First-principles data

adsorbate-free amorphous InGaZnO4, etch step *Ga + *OH + HF(g) → *Ga-F + H2O(g) (HF turning OH into H2O, with its F going to Ga; once the site has reacted with 1 HF), periodic surface cell, 1.16 nm² in area by r2SCAN+rVV10 (remark: one patch of a glass that a learned potential made; the reference surface relaxed to a lower form) → d(Ga–F) of the new bond in the product 2.02 Å